With HSE06 on r2SCAN+rVV10 geometries, we obtain for a free-standing (112) film of 8 cation layers cut from tetragonal (P42/nmc) Hf0.5Zr0.5O2 (indexed on a 3.6 × 3.6 × 5.2 Å cell, Hf and Zr in alternate planes, with 3 × (O replaced by NH) on each face per 37 Å² cell) (remark: not checked against measurements; sensitive to the arrangement of H; the k-mesh can miss a band edge) an energy from the valence band maximum to the vacuum level (average of both surfaces) of 5.19 eV, an EA (average of both surfaces) of 0.90 eV and a calculated VBM–CBM gap (counting any surface states) of 4.29 eV.
With scalar-relativistic r2SCAN, we obtain for an isolated pair of neutral Cl and Ru atoms (lowest electronic state found, spin-unrestricted) a ⟨S²⟩ value at R = 0.6 Å of 0.76, a ⟨S²⟩ value at R = 0.7 Å of 0.76, a ⟨S²⟩ value at R = 0.8 Å of 0.75, a ⟨S²⟩ value at R = 0.9 Å of 0.76, a ⟨S²⟩ value at R = 1 Å of 3.76 and a ⟨S²⟩ value at R = 1.1 Å of 3.76.